Simulation summary

Crystal; Symmetry; Case; Functional; Remark; Result
α-quartz silica; -; Si-site P neighboring an interstitial H atom (P_Si–Hᵢ), μ_tot(q = +1) = 1 μB, μ_tot(q = 0) = 0 μB, q = 0 in a metastable atomic configuration; HISS + one-dimensional multiphonon theory with HSE06 coupling; "it has rearranged away from the named sites; one charge is never the lowest (negative U); one vibration describes it poorly; depends on where the coupling is taken; such values missed their lab check badly, and real capture can be far faster"; σp (direct multiphonon, 300 K, q = 0) 2.1e-20 cm²
anatase TiO2; I41/amd; Cr on Ti's site, net spin 1 μB at charge +3 and 2 μB at charge +2; HISS + one-dimensional multiphonon theory with HSE06 coupling; "the same atoms are lower as another defect; the spin is unsure; the host also self-traps holes; such values missed their lab check badly, and real capture can be far faster"; σp (direct multiphonon, 300 K, q = +2) 1.4e-18 cm²
α-alumina; R3̄c, no. 167; Al-site C neighboring an O monovacancy (CAl–VO), μ_tot(q = +1) = 0 μB, μ_tot(q = 0) = 1 μB, q = +1 in a metastable atomic configuration; HISS + one-dimensional multiphonon theory with HSE06 coupling; "it has rearranged away from the named sites; one charge is never the lowest (negative U); other routes probably dominate; depends on where the coupling is taken; such values missed their lab check badly, and real capture can be far faster"; electron-capture cross section of the +1 charge state at 300 K, direct multiphonon process 5.3e-23 cm²
gallium phosphide (GaP); -; P monovacancy (VP), μ_tot(q = +2) = 1 μB, μ_tot(q = +1) = 0 μB; HISS + one-dimensional multiphonon theory with HSE06 coupling; "one charge is never the lowest (negative U); such values missed their lab check badly, and real capture can be far faster"; σp (direct multiphonon, 300 K, q = +1) 1.4e-17 cm²
ordered Hf₀.₅Zr₀.₅O₂; Pc, no. 7; Hf-site Rh (RhHf), μ_tot(q = -2) = 1 μB, μ_tot(q = -3) = 0 μB, q = -3 in a metastable atomic configuration; r2SCAN + one-dimensional multiphonon theory with HSE06 coupling; "a lower electronic state was found; such values missed their lab check badly, and real capture can be far faster"; electron-capture cross section of the -2 charge state at 300 K, direct multiphonon process 1.2e-18 cm²
aluminum nitride (AlN); -; Al-site Hf neighboring a N monovacancy (HfAl–VN), μ_tot(q = -1) = 1 μB, μ_tot(q = -2) = 0 μB; DD-r2SCAN + one-dimensional multiphonon theory with HSE06 coupling; "other routes probably dominate; such values missed their lab check badly, and real capture can be far faster"; electron-capture cross section of the -1 charge state at 300 K, direct multiphonon process 6.7e-22 cm²
silicon (Si); -; substitutional Pt atom neighboring an interstitial O atom (Pt_Si–Oᵢ), μ_tot(q = +1) = 1 μB, μ_tot(q = 0) = 0 μB; HSE06 + one-dimensional multiphonon theory; such values missed their lab check badly, and real capture can be far faster; "σp (direct multiphonon, 300 K, q = 0) 3.4e-14 cm²; σp (direct multiphonon, 150 K, q = 0) 6.1e-14 cm²; σp (direct multiphonon, 450 K, q = 0) 2.3e-14 cm²; hole trapping coefficient at 300 K via direct multiphonon emission, trap charge state 0 prior to capture 5.2e-07 cm³/s; Ea of the hole-capture cross-section σp(T) around 300 K (initial charge state q = 0) -0.02 eV"
3C-silicon carbide; F4̄3m, no. 216; Si-site Co (CoSi), μ_tot(q = 0) = 1 μB, μ_tot(q = -1) = 2 μB, q = -1 in a metastable atomic configuration; HISS + one-dimensional multiphonon theory with HSE06 coupling; "from an extrapolated curve; such values missed their lab check badly, and real capture can be far faster"; electron-capture cross section of the 0 charge state at 300 K, direct multiphonon process 2.8e-19 cm²